DFT results

chalcopyrite AgInS2 (space group I-42d) by the study of doping limits (r2SCAN+rVV10, against HSE06's band edges) → p-type Fermi-level pinning energy above the valence-band maximum 0.09 eV, n-type doping limit below the conduction band minimum -0.075 eV
Tm2AlTe (space group Cmcm) by r2SCAN meta-GGA → atomic volume 26 A^3/atom